wurtzite gallium(III) nitride, Na$_\text{Ga}$, charge +1, spin 3/2, about C3v symmetry, nucleus: Na with 4 N at 2.22 to 2.23 Å, part of the defect, 2.23 Å from the atom with the most spin
functional: PBEsol on HSE06 geometries
remark: the isotropic part lacks core polarization
a$_{iso}$(²³Na): -13.6 MHz
axial component (A∥ − A$_{iso}$)/2 of the sodium-23 hyperfine tensor: -1.27 MHz